We ran HISS+SOC on the tetragonal Y$_2$Sb (100) surface (space group P4/nmm) (t$_{film}$ = 8.8 Å) (remark: doubtful: it includes the strain energy of another functional's geometry) and found that its surface energy σ is 0.98 J/m2.